Q: What does r2SCAN+rVV10 give for the band of the O-H stretch of OH bonded to Si (3 modes per cell) at the reacting site before the step O-H* + SiMe3Cl → O-SiMe2Cl* + CH4 on hydroxylated α-cristobalite SiO2(101) (single silanols, 4.9 OH/nm²) (cell area 1.6 nm²)?
A: The average length of the bonds undergoing the stretching vibration is 0.964 Å and the interatomic force constant along the bond axis, from the Cartesian Hessian is 48.9 eV/Å².

Task: estimate the PBEsol result for the band of the antisymmetric Si-H stretch of SiH3 bonded to Ge (2 modes per cell) at the reacting site after the step SiH4(g) → SiH3* + H* (at neighbouring atoms of two dimers in one row (bare Si and bare Ge)) on adsorbate-free Si(001)-(2x1) (cell area 2.4 nm²) (remark: the product may have lower forms).
Answer: average length of the bonds undergoing the stretching vibration 1.497 Å